DFT results

When Ce₂STeH₂ [P3̄m1] is calculated with MS1, the formation energy is -1.4 eV/atom.